reaction Mo(acac)3(g) + 3 BH3(g) → Mo(s) + 3 BH2OC(CH3)(CHC(CH3)(O))(g) + 3/2 H2(g), acac: acetylacetonate; ωB97M-V with measured sublimation enthalpies (remark: this method missed its lab check); reaction enthalpy at 298 K: -5.00 eV
the reaction Ni(acac)2(g) → Ni(s) + 5/2 C2H4(g) + 4 CO(g) + CH4(g), acac: acetylacetonate; CCSD(T) with measured sublimation enthalpies; reaction enthalpy at 298 K: 3.63 eV